Simulation summary

1. the reaction SiIN(C(CH3)(NCH3))(CH3)* → SiN(C(CH3)(NCH3))(CH3)* + I* on Sc/Si-terminated ScSi(010) (axes c < a < b): rev-vdW-DF2 magnitude of the imaginary vibrational wavenumber at the saddle point, slab kept rigid 22 1/cm, net Bader charge on the adsorbate in the activated complex -1.72 e, ZPE difference between transition state and initial state -0.01 eV